r2SCAN on r2SCAN+rVV10 geometries run on freestanding ZrO2 membrane with (101) faces and 8 cation layers, derived from the polar oIII polymorph (Pca2_1), polar axis c, with 1 H2O taken up on each face and 1 × (H⁺ taken off on the positive face and H⁺ added on the negative face) per 37 Å² cell (remark: not checked against measurements; the bare film is only metastable) finished: H2O adsorption energy per cell relative to the bare film (negative = favorable) = -4.870 eV
r2SCAN+rVV10 run on a free-standing (101) film of 8 cation layers cut from polar orthorhombic (Pca21) Hf0.5Zr0.5O2, polar axis c, Hf and Zr in alternate planes, with 3 × (O replaced by NH) on each face per 37 Å² cell (remark: not checked against measurements; includes the effect of the field from its faces' net charge; the bare film is only metastable; it may have no barrier to the lower form; only metastable) finished: energy of reaction of the bare film with NH3 to release H2O, per O replaced by NH (exothermic if negative) = 0.953 eV
r2SCAN on r2SCAN+rVV10 geometries run on a free-standing (111) film of 5 cation layers cut from polar orthorhombic (Pca21) HfO2, polar axis c, with 1 × (O²⁻ added on the positive face and O²⁻ taken off on the negative face) per 45 Å² cell (remark: not checked against measurements; includes the effect of the field from its faces' net charge) finished: reaction energy per pair of charges placed on the surfaces, relative to the clean slab (negative if favourable) = 0.158 eV